elemental silicon-I, Zn_Si-Cr_i associate, charge 0, spin 2, about Cs symmetry, nucleus: Si with 3 Si at 2.34 to 2.36 Å, 1 Zn at 2.53 Å and 1 Cr at 2.61 Å, 2.61 Å from the atom with the most spin, mean of 2 alike by DD-PBE0 on HSE06 geometries (remark: the isotropic part lacks core polarization) => isotropic part of the ²⁹Si hyperfine tensor 16.3 MHz, b(²⁹Si) (A∥ = a + 2b) 2.45 MHz